Simulation summary

DFT (PBEsol) predicts that substitutional titanium on the ruthenium site (Ti_{Ru}) in FeSi-type RuGe (1 of 16 replaced) has a substitution energy of -0.81 eV.